DFT results

| compound | symmetry | system | method | remark | result | measured |
|---|---|---|---|---|---|---|
| tetragonal Hf2N2S | I4/mmm | - | HSE06 | - | calculated bandgap energy 2.5 eV | - |
| tetragonal MnGaSn | I4mm | - | PBEsol | not the ground state | volume 16 Å³ per atom | - |
| tetragonal BaZnGa2Al | I-4m2 | -2% uniaxial strain along [001] | r2SCAN | - | calculated bandgap energy 0.0 eV | - |
| monoclinic LiNb3O8 (lithium triniobate) | C2/c | - | MACE-MPA-0 (machine-learned potential) | - | enthalpy of formation -2.7 eV per atom | - |
| rhombohedral RbK4AuSb2 | R-3m | - | PBEsol+D3 | - | electron effective mass 0.20 m_0 | - |
| trigonal SrCaPCl | P3m1 | - | LDA | without LO-TO splitting | highest-frequency Γ mode without LO–TO splitting 263 1/cm | - |
| monoclinic ordered AlTe0.5Se0.5 | C2 | - | rMS-RPBEl | - | density of electronic states g(E) within roughly 0.4 eV on either side of the Fermi level 0.387 states/eV per atom; mixing energy relative to AlTe and AlSe in the Fm-3m structure 13.96 meV/atom | - |
| In5P3Sb2 | I-4m2 | - | PET-OMat-S (machine-learned potential) | - | Hill-averaged shear modulus GH 24.03 GPa; Young's modulus E in the Hill approximation 61.65 GPa; C11 83.67 GPa; C12 21.49 GPa; C13 37.26 GPa; C33 66.59 GPa | - |
| tetragonal CaPdN | P42/mmc | - | HSE06 | - | enthalpy of formation -0.5 eV per atom | - |
| tetragonal LiBrF4 | I-4 | - | rev-vdW-DF2 | - | volume 15 Å³ per atom | - |
| monoclinic ordered Ta0.5Nb0.5Co5 | C2/m | - | LDA | - | density of electronic states g(E) within roughly 0.4 eV on either side of the Fermi level 1.267 states/eV per atom; spin polarisation near the Fermi level -26.86 %; largest local magnetic moment (spin contribution) 1.195 μ_B | - |
| GeF4 | I-43m | at 4 GPa | vdW-DF-cx | without LO-TO splitting | highest-frequency Γ mode without LO–TO splitting 708 1/cm | - |
| rhombohedral BaB2GeO6 | R-3 | +1.5% uniaxial strain along [0001], other dimensions held | r2SCAN | - | strain energy per atom 0.961 meV/atom; uniaxial stress (tension positive) 1.760 GPa | - |
| orthorhombic In4PAsSb2 | Pmm2 | +0.5% biaxial strain in the (001) plane | r2SCAN | - | longest As–neighbour distance in the first coordination sphere 2.676 Å; ε⊥ (normal to the (001) plane) -0.542 % | - |
| cubic Na2LiSb | F-43m | - | MVS | - | calculated Eg^dir 2.712 eV | - |
| Al3As2Sb | P63mc | - | PBEsol | doubtful | ⟨ε∞⟩ 10.45; direction-averaged lattice contribution to the thermal conductivity at 300 K 27.38 W/m·K; phonon thermal conductivity κph in the plane normal to c at 300 K 32.08 W/m·K; phonon thermal conductivity along the c-axis at 300 K 17.98 W/m·K; mean phonon thermal conductivity κph at 300 K, excluding phonon-isotope scattering 27.66 W/m·K; long-wavelength index of refraction (isotropic average) 3.232 | - |
| Ta2CrIr | P4/mmm | - | HSE06 | - | density of electronic states g(E) within roughly 0.2 eV on either side of the Fermi level 0.547 states/eV per atom; average electron speed at the Fermi level 4.255 10⁵ m/s | - |
| hexagonal ZrVP | P-62m | - | MACE-MPA-0 (machine-learned potential) | - | lowest q = 0 optical phonon frequency ν_opt (minus sign if imaginary) 154.8 1/cm | - |
| AlSb | F-43m | - | LDA | - | calculated bandgap energy 1.2 eV | band gap 1.63 eV (zincblende) |
| trigonal Pd2In3 | P-3m1 | -0.8% biaxial strain in the (0001) plane | r2SCAN | - | theoretical density 9.355 g/cm^3; average nearest-neighbor distance 2.750 Å; longest In–neighbour distance in the first coordination sphere 3.282 Å | - |
| AlB2-type zirconium boride | P6/mmm | +3% shear strain between [0001] and [1-100] | HISS | - | calculated bandgap energy 0.0 eV | - |
| rhombohedral BeCd6SeTe6 | R3m | - | PET-OMat-S+D3(BJ) (machine-learned potential) | doubtful: the cell is unstable against strain in DFT | C11 12.00 GPa; C12 77.72 GPa; C13 31.10 GPa; C33 77.91 GPa; C44 10.41 GPa | - |
| rhombohedral HfTeHBr | R3m | - | MACE-MPA-0+D3(BJ) (machine-learned potential) | - | incompressibility 51 GPa | - |
| orthorhombic NaLi2VS2Se2 | Cmm2 | - | r2SCAN | - | ⟨ε∞⟩ 2.959; long-wavelength index of refraction (isotropic average) 1.720 | - |